[PET-OMat-S (machine-learned potential)] ZnHfN2(11-20) slab (P3m1), 9.7 Å thin film: surface energy = 1.46 J/m²